WC run on HfVSiGe (space group Pmm2) finished: density of states within about 0.2 eV of the Fermi level = 0.689 states/eV per atom
DFT (PBEsol) run on Cu2 La2 O6 Sr1 (space group I4/mmm, No. 139), -3% strain along the [100] axis, no transverse cell relaxation finished: mean distance to the nearest neighbour = 2.094 Å, shortest distance from O to its first shell of neighbours = 1.856 Å, longest distance from O to its first shell of neighbours = 2.321 Å
DFT-LDA run on Ca3AsI3 (space group Pm-3m) (remark: doubtful) finished: mean electronic relative permittivity = 6.400, long-wavelength refractive index (mean over directions) = 2.530
DFT (PBE) run on VO2 (space group I4/m), spins ferromagnetic finished: formation energy = -2.33 eV per atom [expt.: V2O4 (alpha, P21/c): formation enthalpy -1427.2 kJ/mol (298 K)]
DFT-LDA run on Ni3 Pt1 Si4 (space group R3, No. 146), P = 6 GPa finished: density of states within about 0.2 eV of the Fermi level = 0.355 states/eV per atom
PBE+D3 run on Al2 Bi1 P1 (space group P3m1, No. 156), +2.4% equibiaxial strain in (11-20), other strain components zero finished: computed band gap = 0.00 eV
PBE+D3(BJ) run on Ti2Sn2S5Te3 (space group Pm), +1.2% biaxial strain in the (001) plane finished: density of states within about 0.4 eV of the Fermi level = 0.382 states/eV per atom, energy relative to the unstrained cell = 2.272 meV/atom, mean in-plane stress, positive in tension = 1.312 GPa
DFT (PBEsol) run on Y2O2Te (yttrium oxytelluride) (space group I4/mmm, No. 139), +2% (001) biaxial strain finished: mean electron effective mass = 1.74 electron masses